Calculated properties

Task: estimate the DFT-LDA result for the (100) surface of NbAs2 [C2/m] (16.2 Å film).
Answer: workfunction 4.88 eV